Within r2SCAN+rVV10, the magnesium indium fluoride MgInF₃ in No. 221 is found to have a mass per unit volume of 4.92 g/cm^3, an energy relative to competing phases of 92 meV/atom and a cohesive energy of the solid of 4.40 eV per atom.